Calculated properties

[r2SCAN] LaY4Al2 (space group R-3m): density of electronic states g(E) within roughly 0.2 eV on either side of the Fermi level = 0.820 states/eV per atom